Simulation summary

1. Al<sub>2</sub>LaSbO<sub>6</sub> (space group P4/mmm, #123), 1 + 1 superlattice: GGA-PBEsol G<sub>Hill</sub> 127.4 GPa, VRH Young's modulus 316.6 GPa, Poisson's ratio ν<sub>H</sub> in the Hill approximation 0.243, v<sub>L</sub> (polycrystal) 7.606 km/s, transverse sound velocity v<sub>t</sub> of the polycrystalline aggregate 4.434 km/s, elastic-constant Debye temperature T<sub>D</sub> 668.2 K
2. Pd<sub>4</sub>SnPbGe<sub>2</sub> (space group P2<sub>1</sub>, #4), 2 + 2 superlattice: PET-OMat-S (machine-learned potential) G<sub>Hill</sub> 32.81 GPa, VRH Young's modulus 88.92 GPa, Poisson's ratio ν<sub>H</sub> in the Hill approximation 0.355, v<sub>L</sub> (polycrystal) 3.835 km/s, transverse sound velocity v<sub>t</sub> of the polycrystalline aggregate 1.818 km/s, elastic-constant Debye temperature T<sub>D</sub> 229.2 K
3. TiSe<sub>2</sub> (titanium diselenide), freestanding sheet, two layers, turned 180°, Se over Se: DFT-LDA calculated smallest direct gap 0.632 eV
4. InGaSe<sub>2</sub>, freestanding sheet, two layers, parallel, Se over In: PBE0@PBE calculated energy band gap 2.3 eV